Computed values

formula, symmetry, method, remark, mean electron effective mass [electron masses]
RaMgPH, P3m1, r2SCAN+SOC, -, 0.38
SrCa₂As₂, P3̄m1, DFT (r2SCAN), -, 0.71
Ti₂CN₄, P3̄m1, SCAN+rVV10, -, 1.11
CaLiP, P6₃/mmc, hybrid DFT (HSE06), -, 0.47
KLiTlSb, R3m, DFT (r2SCAN), -, 0.29
Li₂Mg₂InGaO₆, C2, rev-vdW-DF2, -, 0.33
Ag₂HfBr₂Cl₄, C2/m, r2SCAN+D3(BJ), doubtful, 0.99
Fr₂BaCl₄, I4/mmm, r2SCAN+SOC, -, 0.43